Q: What does r²SCAN+rVV10 give for a shorted capacitor of polar (Pca21) ZrO2 (001) between W(110) electrodes (8 cation planes thick, bcc W strained to fit the film, abrupt single-domain model, polarization counted from cubic fluorite, with 1/2 O removed and 1/2 N added for each outermost cation at its top interface, polarized toward the top interface, at the interface that the polarization points toward) (remark: not checked against measurements)?
A: The d(outermost film cations–first electrode plane) is 2.55 Å, the corrugation of the electrode plane nearest the film is 0.33 Å, the net Bader charge on the half of the electrode adjacent to the interface is 1.74 e/nm², the average net Bader charge of the outermost N in the film is -1.56 e, the average net Bader charge of the outermost O in the film is -1.27 e and the z(outermost N) − z(outermost cations) in the film (z pointing outward) is 1.28 Å.